Q: What does r2SCAN+rVV10 give for one CH4 molecule in a-As2Se3 (at rest in the lowest-energy site of one cell, centered 3.05 Å from the nearest atom of the pristine glass, shortest contact H–As 2.98 Å) (remark: a learned potential made the glass)?
A: The harmonic wavenumber of the guest with the glass held still (7th highest mode) is 1310 cm-1, the harmonic wavenumber of the guest with the glass held still (8th highest mode) is 1300 cm-1, the harmonic wavenumber of the guest with the glass held still (9th highest mode) is 1300 cm-1, the harmonic wavenumber of the guest with the glass held still (10th highest mode) is 300 cm-1, the harmonic wavenumber of the guest with the glass held still (11th highest mode) is 220 cm-1 and the harmonic wavenumber of the guest with the glass held still (12th highest mode) is 160 cm-1.

Q: What does r2SCAN+rVV10 give for one H2O molecule in a-GeSe2 (at one cell's bottleneck, in a ring of 10 Ge and 10 Se atoms, centred 2.46 Å from the nearest atom of the undisturbed glass, closest contact H to Se 2.33 Å, at the transition state) (remark: a learned potential made the glass; one of the path's saddles is unconfirmed, so the barrier may be too low)?
A: The harmonic wavenumber of the guest with the glass held still (7th highest mode) is 200 cm-1 and the harmonic wavenumber of the guest with the glass held still (8th highest mode) is 110 cm-1.